DFT results

Formula  Space group  System  Theory  Distance between W and its nearest neighbor S in the 0 charge state [Å]  off-centre displacement of the W atom at charge 0 [Å]  Distance between W and its nearest neighbor S in the -2 charge state [Å]  off-centre displacement of the W atom at charge -2 [Å]
stibnite antimony trisulfide  Pnma  point defect W(Sb), at the 4c position, 5 × S at ⟨d⟩ = 2.70 Å  r²SCAN+rVV10  2.44  0.28  2.42  0.29